The (10-10) surface of Au5Cu in P-62m (4.2 Å film) was studied in optB88-vdW (remark: doubtful: it includes the strain energy of another functional's geometry), where its surface energy per unit area equals 1.2 J/m2.
Within r2SCAN, a (010)-oriented surface of NbW3Mo8 in Cmmm (14.1 Å film) is found to have a surface energy per unit area of 3.7 J/m2.
Within MS-PBEl, a (111)-oriented surface of L12 uranium trialuminide (12.2 Å film) (remark: not the ground state; doubtful: it includes the strain energy of another functional's geometry) is found to have a surface energy per unit area of 1.6 J/m2.
A (10-10)-oriented surface of Ti6Ga2As in P-62m (18.1 Å film) was studied in r2SCAN, where its surface energy per unit area equals 2.3 J/m2.
A (110)-oriented surface of zircon-type scandium arsenate (4.8 Å film) was studied in SCAN (remark: doubtful: it includes the strain energy of another functional's geometry), where its surface energy per unit area equals 1.0 J/m2.
Within HSE06, a (100)-oriented surface of InCu3Au4Sn4 in C2/m (13.2 Å film) (remark: doubtful: it includes the strain energy of another functional's geometry) is found to have a surface energy per unit area of 0.7 J/m2.
Within MACE-MPA-0 (machine-learned potential), the (010) surface of Ta5Pt in Cmmm (20.2 Å film) is found to have a surface energy per unit area of 2.7 J/m2.
A (010)-oriented surface of W2MoVO8 in Cmm2 (10.2 Å film) was studied in PBEsol (remark: doubtful), where its surface energy per unit area equals 1.5 J/m2.
The (010) surface of Y2Ni2Sn in Immm (11.1 Å film) was studied in HSE12 (remark: doubtful: it includes the strain energy of another functional's geometry), where its surface energy per unit area equals 1.3 J/m2.
A (10-10)-oriented surface of Sc3RuPt2 in P-3m1 (15.8 Å film) was studied in HSE06 (remark: doubtful: it includes the strain energy of another functional's geometry), where its surface energy per unit area equals 1.7 J/m2.
Within PET-OMat-S (machine-learned potential), a (10-10)-oriented surface of In3P2As in P63mc (10.9 Å film) is found to have a surface energy per unit area of 0.5 J/m2.
Within EAM (force field), a (100)-oriented surface of trinickel aluminide in Pmmn (6.1 Å film) is found to have a surface energy per unit area of 1.5 J/m2.